First-principles data

Crystal; Space group; Case; Theory; Electron affinity [eV]
tetragonal GaAgS2; -; (110) facet, film 6.0 angstroms in thickness; r²SCAN; 3.81
Al2NP; P3m1; (11-20) surface, 8.6 Å film; rSCAN; 3.76
ordered In0.6Al0.4P0.4As0.6; #8; (010) facet, film 6.2 angstroms in thickness; PBEsol; 4.81
ordered Sn0.25Si0.75; #164; (10-10) facet, hydrogen-terminated film, 14.0 Å thick; PBE; 3.99